Simulation summary

[DFT (PBEsol)] TiAuCu2 (Fm-3m): K_0 = 172 GPa
[DFT (PBEsol)] hexagonal GaHf2Mn3 (P63/mmc): K_0 = 196 GPa
[DFT (PBEsol)] orthorhombic Ba3Cu2O5 (Immm): K_0 = 100 GPa
[DFT (r2SCAN)] tetragonal AlGe4La2Zn3 (P-4m2): K_0 = 77 GPa
[PET-OMat-S (machine-learned potential)] La4Y2PSb5 (P-1): K_0 = 55 GPa
[SevenNet-0 (machine-learned potential)] Sr2Li3AgAl2Se8 (P2) (remark: doubtful): K_0 = 29 GPa
[PET-MAD-S 1.6 (machine-learned potential)] orthorhombic N7Nb4Ta3 (Amm2): K_0 = 271 GPa
[SevenNet-l3i5 (machine-learned potential)] tetragonal NiRuSb2Ti2 (I-42d): K_0 = 129 GPa
[MACE-MPA-0 (machine-learned potential)] tetragonal Ga4Rh5Ta (P4/mmm): K_0 = 195 GPa
[DFT (PBEsol)] tetragonal O6Sr3Ti2 (I4/mmm): K_0 = 126 GPa
[PET-OMat-S+D3(BJ) (machine-learned potential)] cubic AlAu4Ti4Tl3 (P-43m): K_0 = 110 GPa
[PET-MAD-S 1.6 (machine-learned potential)] hexagonal BiS9SbSi3 (P63): K_0 = 20 GPa
[DFT (PBEsol)] CdBiSb (P3m1): K_0 = 47 GPa
[DFT (PBEsol)] monoclinic SnTe4Y4 (C2/m): K_0 = 39 GPa
[PET-OMat-S (machine-learned potential)] rhombohedral AgMnSe2 (R3m) (remark: not the ground state): K_0 = 57 GPa
[SevenNet-l3i5 (machine-learned potential)] tetragonal Mn3Ti2W (P4/mmm): K_0 = 253 GPa
[DFT (r2SCAN)] orthorhombic Cs2MgSi (Cmcm): K_0 = 13 GPa
[PET-OMat-S (machine-learned potential)] rhombohedral AuGaPd2Sc4 (R-3m): K_0 = 97 GPa
[SevenNet-l3i5 (machine-learned potential)] La3AlO (Cmcm): K_0 = 66 GPa
[SevenNet-0 (machine-learned potential)] monoclinic Co2Fe3Ni7 (C2): K_0 = 165 GPa
[PET-OMat-S (machine-learned potential)] Rh8Sn (I4/mmm): K_0 = 222 GPa
[DFT (PBEsol)] monoclinic Ag6Mg5Y (P2/m): K_0 = 72 GPa
[MACE-MPA-0 (machine-learned potential)] hedyphane (As3Ca2ClO12Pb3): K_0 = 58 GPa
[DFT (PBEsol)] trigonal GaIrO6Sr (P312): K_0 = 98 GPa